First-principles data

When the gas-phase reaction Fe(iPr-fmd)3 → Fe(iPr-fmd)2 + iPr-fmd (iPr-fmd: N,N'-diisopropylformamidinato) is calculated with a collision-limit estimate on ωB97M-V//PBE0-D3(BJ) (remark: not checked against measurements; a ground state's spin is unsure), the upper limit of log10 k∞ (k∞ in s⁻¹) at 200 °C is 2.3, the upper limit of log10 k∞ (k∞ in s⁻¹) at 300 °C is 5.8 and the upper limit of log10 k∞ (k∞ in s⁻¹) at 400 °C is 8.2.

When O interstitial defect in amorphous InGaZnO4, cooling rate = 270 K/ps (at a site where it rests at charge 0 as a peroxide ion, with O bonded to Zn at 2.00 Å, In at 2.09 Å, and O bonded to In at 2.12 Å, Zn at 2.27 Å, Zn at 2.32 Å, Fermi level at the conduction band minimum, against ½O2) is calculated with DD-PBE0 (remark: a learned potential made the glass; not checked against measurements, and a related check on crystals missed; one site in one model; includes a lasting rearrangement of the glass), the E_form, charge state -2 is -2.25 eV.

When an isolated neutral Si–Sc atom pair (lowest-energy state found, ratio of the interatomic potential to the unscreened nuclear repulsion) is calculated with scalar-relativistic r2SCAN (remark: not checked against measurements), the screening function at an interatomic distance of 0.15 Å is 0.366, the screening function at an interatomic distance of 0.2 Å is 0.279, the screening function at an interatomic distance of 0.25 Å is 0.221, the screening function at an interatomic distance of 0.3 Å is 0.182, the screening function at an interatomic distance of 0.35 Å is 0.148 and the screening function at an interatomic distance of 0.4 Å is 0.119.

When an interstitial H2 in amorphous InGaZnO_x (In:Ga:Zn = 2:1:1) (averaged over sites bordering voids) is calculated with r2SCAN + transition-state theory (remark: a learned potential made the glass; not checked against measurements), the log₁₀(k/s⁻¹), H2 to M–H + hydroxyl via the lowest barrier, charge state 0, 100 °C is 6.3, the log₁₀(k/s⁻¹), H2 to M–H + hydroxyl via the lowest barrier, charge state 0, 250 °C is 7.9 and the log₁₀(k/s⁻¹), H2 to M–H + hydroxyl via the lowest barrier, charge state 0, 400 °C is 8.8.